{"compound": "Ta2Co2Al", "space_group": "P4/mbm", "system": "+1.5% biaxial strain in the (001) plane", "method": "LDA", "calculated band gap [eV]": 0.00}
{"compound": "AuSnBi", "space_group": "C2", "method": "HSE06", "calculated band gap [eV]": 0.00}
{"compound": "Zr2VCo2Cu", "space_group": "P2_1/m", "method": "r²SCAN", "calculated band gap [eV]": 0.00}
{"compound": "HfZr4C4As", "space_group": "I4/mmm", "method": "r²SCAN", "calculated band gap [eV]": 0.00}
{"compound": "NiAgGa4", "space_group": "P4/mmm", "system": "-1% uniaxial strain along [001]", "method": "PBEsol", "calculated band gap [eV]": 0.00}
{"compound": "ScAl2Ga2N5", "space_group": "I-4m2", "system": "(001) plane strained biaxially by +1%", "method": "r²SCAN", "calculated band gap [eV]": 2.98}
{"compound": "Cr2Fe3Sn3", "space_group": "Pmmm", "method": "r²SCAN", "calculated band gap [eV]": 0.00}
{"compound": "Sn2SSe3", "space_group": "Pmm2", "method": "HSE06", "calculated band gap [eV]": 0.00}
{"compound": "Ti4CuNi", "space_group": "P4/mmm", "system": "at 2 gigapascals", "method": "mBEEF", "calculated band gap [eV]": 0.00}
{"compound": "HgSnSTe", "space_group": "P4/mmm", "method": "WC", "calculated band gap [eV]": 0.00}
{"compound": "germanium disulfide", "space_group": "I-42d", "system": "(100) plane strained biaxially by -1%", "method": "DD-RSH-CAM", "calculated band gap [eV]": 4.41, "experimental value": "unstrained GeS2 (amorphous): optical gap = 3.2 eV (298 K, approximate)"}
{"compound": "C12H12N2Te2", "space_group": "P-1", "method": "PBEsol+D3(BJ)", "calculated band gap [eV]": 1.39}
{"compound": "cubic Laves phase LaNi2", "method": "HSEsol", "calculated band gap [eV]": 0.00, "experimental value": "LaNi2 (phase not stated): band gap = 0 eV (a metal, no gap)"}
{"compound": "SiSb4Te7", "space_group": "P-3m1", "system": "(0001) plane strained biaxially by +1.2%", "method": "HSE06", "calculated band gap [eV]": 0.44}
{"compound": "Cu2ZrO3", "space_group": "P2_1/m", "method": "HSE06+D3(BJ)", "calculated band gap [eV]": 2.72}
{"compound": "cubic tin telluride", "system": "under uniaxial strain of +1% in the [111] direction", "method": "HSE06", "calculated band gap [eV]": 0.22, "experimental value": "unstrained SnTe (NaCl type, Fm-3m): band gap = 0.18 eV (300 K)"}
{"compound": "InTiTe2", "space_group": "P4/mmm", "method": "PBEsol", "calculated band gap [eV]": 0.00}
{"compound": "La2CrAlO6", "space_group": "P4/mmm", "method": "r²SCAN+rVV10", "remark": "not the ground state", "calculated band gap [eV]": 1.84}
{"compound": "Y3MoO6", "space_group": "R-3", "system": "+3% biaxial strain in the (10-10) plane", "method": "HSE06", "remark": "doubtful: a missing or small moment may come from starting with too little spin, or none", "calculated band gap [eV]": 1.31}
{"compound": "La3Al15Ge5O37", "space_group": "Cc", "method": "HSE06", "calculated band gap [eV]": 4.03}
{"compound": "CO2", "space_group": "P42/mnm", "system": "at 1 GPa", "method": "evGW0@PBEsol", "calculated band gap [eV]": 10.83}
{"compound": "La2TiZnAs2O2", "space_group": "P-4m2", "method": "AM05", "calculated band gap [eV]": 0.00}
{"compound": "ScInS2", "space_group": "R3m", "system": "at 3 GPa", "method": "LDA", "calculated band gap [eV]": 0.00}
{"compound": "MnSnF6", "space_group": "P-1", "method": "HSE06", "calculated band gap [eV]": 4.10}